Calculated properties

Formula  Case  Theory  Remark  Adsorption energy before reaction (negative if bound) [eV]  Reaction energy (from the separated reactants to the product, at the best site found) [eV]
low-cristobalite SiO<sub>2</sub>(101) with 4.9 single silanol groups per square nanometre  reaction O-Mg(C5H5)* + O3 → O-Mg(C5H5O3)* (oxidant's insertion; following O-H* + MgCp2 → O-Mg(C5H5)* + CpH; the grafted Mg is bonded to one O and one OH of the surface), 1.63 nm² slab cell  RPBE//r2SCAN+rVV10  not checked against measurements  0.01  -0.38